Calculated properties

With PET-OMat-S (machine-learned potential), we obtain for Ir5Pt3Si8 in Cm a shear modulus (Hill average) of 82.80 GPa and a Young's modulus (Hill average) of 217.9 GPa. Calculations on Sn2YNaO6 in P4/mmm with SevenNet-l3i5 (machine-learned potential) yield a shear modulus (Hill average) of 76.07 GPa, a Young's modulus (Hill average) of 195.8 GPa, an elastic constant C11 of 287.4 GPa, an elastic constant C12 of 73.63 GPa, an elastic constant C13 of 89.70 GPa and an elastic constant C33 of 298.5 GPa. With PET-OMat-S (machine-learned potential), we obtain for Pt2CdSe3 in P-3m1 a shear modulus (Hill average) of 24.58 GPa, a Young's modulus (Hill average) of 64.19 GPa, an elastic constant C11 of 107.3 GPa, an elastic constant C12 of 40.35 GPa, an elastic constant C13 of 35.80 GPa and an elastic constant C33 of 69.88 GPa. With r²SCAN+D3(BJ), we obtain for Al3PSb2 in Imm2 (with the lattice vectors of Ga3PSb2) a shear modulus (Hill average) of 38.17 GPa, a Young's modulus (Hill average) of 97.45 GPa, a Poisson's ratio (Hill average) of 0.277, a longitudinal speed of sound in a polycrystal of 5.640 km/s and a transverse speed of sound in a polycrystal of 3.134 km/s. Calculations on SiGe in P3m1 with Tersoff (force field) yield a shear modulus (Hill average) of 55.83 GPa, a Young's modulus (Hill average) of 137.8 GPa, an elastic constant C11 of 165.7 GPa, an elastic constant C12 of 53.27 GPa, an elastic constant C13 of 40.31 GPa and an elastic constant C33 of 176.7 GPa. Calculations on Mg2HgZnO4 in Imm2 with MACE-MPA-0 (machine-learned potential) yield a shear modulus (Hill average) of 48.71 GPa, a Young's modulus (Hill average) of 128.9 GPa, a highest zone-centre vibration of the computed cell of 513.8 cm⁻¹ and an energy relative to the P4mm order with 29% unlike pairs of -3.080 meV/atom. Calculations on In3AlN4 in P3m1 with GFN1-xTB (tight binding) yield a shear modulus (Hill average) of 30.16 GPa, a Young's modulus (Hill average) of 80.42 GPa, an elastic constant C11 of 123.7 GPa, an elastic constant C12 of 59.09 GPa, an elastic constant C13 of 55.43 GPa and an elastic constant C33 of 136.9 GPa. Calculations on In2GaN3 in P-3m1 with PET-OMAD-S (machine-learned potential) yield a shear modulus (Hill average) of 91.12 GPa, a Young's modulus (Hill average) of 234.2 GPa, an elastic constant C11 of 307.9 GPa, an elastic constant C12 of 145.3 GPa, an elastic constant C13 of 89.15 GPa and an elastic constant C33 of 370.2 GPa. With PBEsol+D3(BJ), we obtain for ZnMg3S4 in Pm-3m a shear modulus (Hill average) of 59.73 GPa, a Young's modulus (Hill average) of 146.2 GPa, an elastic constant C11 of 176.2 GPa, an elastic constant C12 of 44.25 GPa, an elastic constant C44 of 55.90 GPa and a Poisson's ratio (Hill average) of 0.224. Calculations on SnZrBa2O6 in P4/mmm with MACE-MPA-0 (machine-learned potential) yield a shear modulus (Hill average) of 82.98 GPa, a Young's modulus (Hill average) of 207.5 GPa, an elastic constant C11 of 250.3 GPa, an elastic constant C12 of 91.18 GPa, an elastic constant C13 of 77.96 GPa and an elastic constant C33 of 251.9 GPa. With MACE-MPA-0 (machine-learned potential), we obtain for L12 NiPt3 in Pm-3m a shear modulus (Hill average) of 75.51 GPa, a Young's modulus (Hill average) of 205.0 GPa, an elastic constant C11 of 311.6 GPa, an elastic constant C12 of 204.6 GPa, an elastic constant C44 of 95.11 GPa and a Poisson's ratio (Hill average) of 0.358. Calculations on pyrite-type PtAs2 with MACE-MPA-0 (machine-learned potential) yield a shear modulus (Hill average) of 71.36 GPa, a Young's modulus (Hill average) of 183.3 GPa, an elastic constant C11 of 261.7 GPa, an elastic constant C12 of 81.19 GPa, an elastic constant C44 of 60.95 GPa and a Poisson's ratio (Hill average) of 0.284. Calculations on Ir4NbTa3 in I4/mmm with SevenNet-l3i5 (machine-learned potential) yield a shear modulus (Hill average) of 60.90 GPa, a Young's modulus (Hill average) of 170.1 GPa, an elastic constant C11 of 336.2 GPa, an elastic constant C12 of 238.1 GPa, an elastic constant C13 of 245.1 GPa and an elastic constant C33 of 341.6 GPa. With PET-OMat-S (machine-learned potential), we obtain for IrCo4Ni2 in Cm a shear modulus (Hill average) of 99.41 GPa, a Young's modulus (Hill average) of 252.3 GPa, a Poisson's ratio (Hill average) of 0.269, a longitudinal speed of sound in a polycrystal of 5.278 km/s, a transverse speed of sound in a polycrystal of 2.968 km/s and an elastic Debye temperature of 436.0 K. Calculations on Sn2Cu3In2 in C2/m with PET-OMat-S (machine-learned potential) (remark: doubtful) yield a shear modulus (Hill average) of 18.85 GPa, a Young's modulus (Hill average) of 51.52 GPa, a Poisson's ratio (Hill average) of 0.367, a longitudinal speed of sound in a polycrystal of 3.390 km/s, a transverse speed of sound in a polycrystal of 1.556 km/s and an elastic Debye temperature of 192.2 K. Calculations on InCuSc2O4 in P-6m2 with DFT (PBE) yield a shear modulus (Hill average) of 53.34 GPa, a Young's modulus (Hill average) of 139.5 GPa, an elastic constant C11 of 203.4 GPa, an elastic constant C12 of 59.66 GPa, an elastic constant C13 of 67.34 GPa and an elastic constant C33 of 315.2 GPa. With MACE-MPA-0 (machine-learned potential), we obtain for VCrP2 in Imm2 a shear modulus (Hill average) of 103.3 GPa, a Young's modulus (Hill average) of 256.1 GPa, a Poisson's ratio (Hill average) of 0.239, a longitudinal speed of sound in a polycrystal of 7.488 km/s, a transverse speed of sound in a polycrystal of 4.384 km/s and an elastic Debye temperature of 619.8 K. With SevenNet-l3i5 (machine-learned potential), we obtain for Pb2SSe in C2/m a shear modulus (Hill average) of 22.76 GPa, a Young's modulus (Hill average) of 59.09 GPa, a Poisson's ratio (Hill average) of 0.298, a longitudinal speed of sound in a polycrystal of 3.218 km/s, a transverse speed of sound in a polycrystal of 1.726 km/s and an elastic Debye temperature of 187.8 K. With PET-OMat-S (machine-learned potential), we obtain for rock salt SnP in Fm-3m a shear modulus (Hill average) of 40.94 GPa, a Young's modulus (Hill average) of 101.7 GPa, an elastic constant C11 of 148.3 GPa, an elastic constant C12 of 24.49 GPa, an elastic constant C44 of 30.85 GPa and a Poisson's ratio (Hill average) of 0.242. Calculations on AlB4P5 in Cm with PET-OMat-S (machine-learned potential) yield a shear modulus (Hill average) of 103.2 GPa, a Young's modulus (Hill average) of 243.5 GPa, a Poisson's ratio (Hill average) of 0.180, a Vickers hardness (empirical estimate) of 15.58 GPa, a longitudinal speed of sound in a polycrystal of 9.701 km/s and a transverse speed of sound in a polycrystal of 6.062 km/s. With EAM (force field), we obtain for Ni2Pd in P-3m1 a shear modulus (Hill average) of 53.39 GPa, a Young's modulus (Hill average) of 142.6 GPa, an elastic constant C11 of 233.3 GPa, an elastic constant C12 of 108.5 GPa, an elastic constant C13 of 92.11 GPa and an elastic constant C33 of 248.5 GPa. Calculations on Pd in Fm-3m with EAM (force field) yield a shear modulus (Hill average) of 49.38 GPa, a Young's modulus (Hill average) of 136.6 GPa, an elastic constant C11 of 232.8 GPa, an elastic constant C12 of 175.7 GPa and an elastic constant C44 of 71.31 GPa. When Pd (Fm-3m) is measured, the shear modulus is 50 GPa (fcc, 293 K), the Young's modulus is 117 GPa (fcc), the C11 is 227 GPa (fcc, 300 K), the C12 is 176 GPa (cubic, single crystal, 298 K, adiabatic) and the C44 is 72 GPa (fcc, 300 K). Calculations on HgCl2 in R-3m with rev-vdW-DF2 yield a shear modulus (Hill average) of 4.06 GPa, a Young's modulus (Hill average) of 11.47 GPa, an elastic constant C11 of 41.94 GPa, an elastic constant C12 of 28.78 GPa and an elastic constant C13 of 13.02 GPa. With DFT (PBE), we obtain for NaCl-type AgCl a shear modulus (Hill average) of 6.86 GPa, a Young's modulus (Hill average) of 19.52 GPa, an elastic constant C11 of 52.57 GPa, an elastic constant C12 of 36.90 GPa and an elastic constant C44 of 6.28 GPa. When it is measured, the shear modulus is 8.1 GPa (rock salt, 300 K, Hill average of single-crystal constants, ultrasonic pulse), the Young's modulus is 20 GPa, the C11 is 59.6 GPa (single crystal), the C12 is 36.2 GPa (NaCl type, single crystal, 298 K) and the C44 is 6.25 GPa (NaCl structure, single crystal, 298 K).